Calculated properties

r2SCAN+rVV10 gives t-phase HfO₂ (P42/nmc) with 6.25% Co (cation-site basis) and 3.12% compensating O vacancies (O-site basis) (0 GPa, Hf₃₀Co₂O₆₂ quasirandom supercell, single configuration) (remark: the tetragonal cell is distorted, and is tetragonal only on average) an effective coordination number of Co of 5.0, a mean bond length of Co of 2.062 Å, an effective coordination number of Hf of 6.7, a mean bond length of Hf of 2.132 Å, an effective coordination number of O of 3.4 and a mean bond length of O of 2.130 Å.
r2SCAN+rVV10 gives polar orthorhombic (Pca21) ZrO2 with Co on 9.38% of the cation sites and compensating vacancies on 4.69% of the O sites (stress-free, one quasi-random Zr29Co3O61 cell) an effective coordination number of Co of 5.2, a mean bond length of Co of 2.074 Å, an effective coordination number of Zr of 6.5, a mean bond length of Zr of 2.133 Å, an effective coordination number of O of 3.4 and a mean bond length of O of 2.130 Å.